First-principles data

compound	space group	system	theory	remark	result
Cu<sub>3</sub>Pt	Pmm2, #25	-2% uniaxial strain along [010]	GGA-PBEsol	doubtful	n at 193 nm 1.260
Sb<sub>4</sub>S<sub>2</sub>Se<sub>3</sub>Te	Pm, #6	-	rev-vdW-DF2	doubtful	n at 193 nm 1.079
Y<sub>3</sub>Mg<sub>2</sub>	P4/mmm, #123	at 3 GPa	GGA-PBEsol	doubtful	n at 193 nm 1.241
RhCaN	P4<sub>2</sub>/mmc, #131	-	TPSS	-	n at 193 nm 1.508; k at 193 nm 1.244
HfTiRhAu3	P4mm	-	GGA-PBEsol	doubtful: two programs disagree under PBEsol	n at 193 nm 1.348
L12 Pd3Sn	Pm-3m	+3% biaxial strain in the (111) plane	r2SCAN meta-GGA	doubtful: two programs disagree under PBEsol	n at 193 nm 1.319
SnSb<sub>2</sub>O<sub>6</sub>	C2/c, #15	-	GGA-PBEsol	-	n at 193 nm 2.095; k at 193 nm 1.080; lowest optical phonon frequency at Γ (imaginary shown as negative) 63.27 cm⁻¹
Al<sub>2</sub>Tl<sub>2</sub>Se<sub>3</sub>S	Pm, #6	-	r2SCAN meta-GGA	doubtful	n at 193 nm 1.831
SnC<sub>6</sub>Si	Amm2, #38	-	mBEEF	-	n at 193 nm 1.024; k at 193 nm 0.938
TiSnO<sub>3</sub>	R-3c, #167	-	r2SCAN meta-GGA	doubtful: two programs disagree under PBEsol	n at 193 nm 1.972; k at 193 nm 2.252
GaHgIr<sub>2</sub>	Fm-3m, #225	-	GGA-PBEsol	-	n at 193 nm 2.233; k at 193 nm 2.484
Ta<sub>3</sub>Ba<sub>4</sub>LiO<sub>12</sub>	Im-3m, #229	-	GGA-PBEsol	-	n at 193 nm 1.861; k at 193 nm 0.766; polarization-averaged long-wavelength refractive index 2.229; n<sub>e</sub> − n<sub>o</sub> 0.000
TaTi<sub>4</sub>Ge<sub>5</sub>	P4/mmm, #123	-	DFT-LDA	doubtful	n at 193 nm 1.533
BiTaLi<sub>2</sub>O<sub>6</sub>	R3, #146	-	GGA-PBEsol	-	n at 193 nm 1.682; k at 193 nm 1.212; polarization-averaged long-wavelength refractive index 2.482
Hg<sub>2</sub>Au<sub>4</sub>Y	I4/mmm, #139	-	r2SCAN meta-GGA	doubtful: two programs disagree under PBEsol	n at 193 nm 1.107
Ga2Al4P5As	P3m1	-	GGA-PBEsol	-	n at 193 nm 1.235; k at 193 nm 2.758; polarization-averaged long-wavelength refractive index 3.055
HfCa<sub>2</sub>GeO<sub>6</sub>	I4/m, #87	-	r2SCAN meta-GGA	doubtful: two programs disagree under PBEsol	n at 193 nm 3.057; k at 193 nm 0.713
Ga2AlF6	C2/m	-	GGA-PBEsol	-	n at 193 nm 1.684; k at 193 nm 1.251
Cu3Sn	P63/mmc	+2.4% biaxial strain in the (11-20) plane	r2SCAN meta-GGA	-	n at 193 nm 1.199; k at 193 nm 2.066
Mn3TeO6	R-3	-	r2SCAN meta-GGA	-	n at 193 nm 2.457; k at 193 nm 0.726
GaNiPdAu	Pmmm, #47	-	r2SCAN meta-GGA	doubtful: two programs disagree under PBEsol	n at 193 nm 1.500
Rb2MoF6	P-3m1	on the lattice of Cs2MoF6	r2SCAN meta-GGA	doubtful: the cells may be in different spin or electronic states, so their differences needn't come from the stated change	n at 193 nm 1.853; k at 193 nm 0.045
Zn<sub>3</sub>BeTeS<sub>3</sub>	Amm2, #38	-	GGA-PBEsol	-	n at 193 nm 2.145; k at 193 nm 2.397; polarization-averaged long-wavelength refractive index 2.571
Co<sub>5</sub>CuMo<sub>2</sub>	Amm2, #38	-	r2SCAN meta-GGA	-	n at 193 nm 0.987; k at 193 nm 2.260